First-principles data

bare buckled-dimer Si(100), p(2×2) cell, following nitrogen adsorption to 3.4 × 10¹⁴ cm⁻², 1.18 nm^2 surface supercell by RPBE//r2SCAN+rVV10 (remark: a rebuilt layer, which a real surface needn't reach; r2SCAN+rVV10 missed its lab check on level shifts) => ΔV_vac relative to the unmodified surface, referenced to the bulk-like potential in the slab interior -0.16 eV
α-quartz SiO2(10-10) with 7.6 vicinal silanols per nm², after replacing 5.3 OH per nm² by Cl, 1.31 nm² cell by r2SCAN+rVV10 => ΔV_vac relative to the unmodified surface, referenced to the bulk-like potential in the slab interior 0.17 eV
reconstructed amorphous Si3N4 containing F and NH, after uptake of 3.4 HF per nm², 1.16 nm^2 surface supercell by r2SCAN+rVV10 (remark: a rebuilt layer, which a real surface needn't reach; one patch of a glass that a learned potential made) => ΔV_vac relative to the unmodified surface, referenced to the bulk-like potential in the slab interior -0.38 eV
(111)-oriented bixbyite Y2O3 fluorinated to 3.1 bridging F per nm² and then covered with 4.1 adsorbed HF per nm², 1.94 nm^2 surface supercell by rev-vdW-DF2//r2SCAN+rVV10 (remark: a rebuilt layer, which a real surface needn't reach) => ΔV_vac relative to the unmodified surface, referenced to the bulk-like potential in the slab interior -0.95 eV
diamond(111), with one H on each top C atom, after adsorbing 2.3 HF per nm², 0.88 nm^2 surface supercell by HSE06//r2SCAN+rVV10 (remark: a rebuilt layer, which a real surface needn't reach; r2SCAN+rVV10 missed its lab check on level shifts) => ΔV_vac relative to the unmodified surface, referenced to the bulk-like potential in the slab interior 0.93 eV
initially bare monoclinic WO3(001), after replacing 3.7 O per nm² by S, 1.08 nm² cell by r2SCAN+rVV10 => ΔV_vac relative to the unmodified surface, referenced to the bulk-like potential in the slab interior -0.77 eV
GaN(0001) at 3 F per 4 top-layer Ga, in which 2.9 N atoms per nm² have each been replaced by 3 F, 1.05 nm^2 surface supercell by HSE06//r2SCAN+rVV10 (remark: a rebuilt layer, which a real surface needn't reach; the polar slab has an unscreened field) => ΔV_vac relative to the unmodified surface, referenced to the bulk-like potential in the slab interior 0.30 eV
rutile TiO2(110), fluorinated and reconstructed, carrying terminal plus bridging F after substitution of 5.2 O per nm² by 2 F apiece, 1.15 nm^2 surface supercell by r2SCAN+rVV10 (remark: a rebuilt layer, which a real surface needn't reach; sensitive to the slab's thickness) => ΔV_vac relative to the unmodified surface, referenced to the bulk-like potential in the slab interior 0.35 eV
monolayer-H-terminated 4H-SiC(000-1), one H per surface C atom, after adsorbing 6.1 H per nm², 0.98 nm^2 surface supercell by r2SCAN+rVV10 (remark: a rebuilt layer, which a real surface needn't reach; on the hexagonally stacked one of this polytype's two terraces; this method missed its lab check on level shifts) => ΔV_vac relative to the unmodified surface, referenced to the bulk-like potential in the slab interior 0.41 eV